Calculations on triclinic Sc2SbS5 (space group P-1) with r2SCAN+rVV10 yield a volume per atom of 23.7 Å^3/atom.
With r²SCAN, we obtain for ZrTa2O7 (space group P21/c) a volume per atom of 12.0 Å^3/atom.
Calculations on Sc2WN4 (space group P2/c) with r²SCAN yield a volume per atom of 12.1 Å^3/atom.
With r²SCAN, we obtain for Hf3GeSi (space group Cmmm) a volume per atom of 18.3 Å^3/atom.
With r²SCAN, we obtain for monoclinic MoZrO4 (space group P2_1/c) a volume per atom of 11.4 Å^3/atom.
With r2SCAN+rVV10, we obtain for orthorhombic Mg3SbP (space group Pnma) a volume per atom of 23.1 Å^3/atom.
Calculations on orthorhombic Ta2IrO7 (space group Pnna) with r2SCAN+rVV10 yield a volume per atom of 11.5 Å^3/atom.
Calculations on trigonal Mg2SrN2 (space group P-3m1) (spin-unpolarized) with r²SCAN yield a volume per atom of 14.3 Å^3/atom.